Simulation summary

Compound & Case & Functional & Average Al–O bond length over 4 bonds to the defect Al [Å] \\
\hline
hafnon (hafnium(IV) silicate) & Al–Ti complex (Al$_{\mathrm{Si}}$–Ti$_{\mathrm{Hf}}$), charge -1, Cs symmetry & HSE06 at r2SCAN's lattice & 1.736 \\